Calculated properties

double perovskite LiLa2NbO6 was studied in PET-OMAD-S+D3(BJ) (machine-learned potential), where its average volume per atom equals 12.7 Å^3/atom.
Ti3ZnN (space group P63/mmc, no. 194) was studied in r2SCAN, where its average volume per atom equals 13.6 Å^3/atom.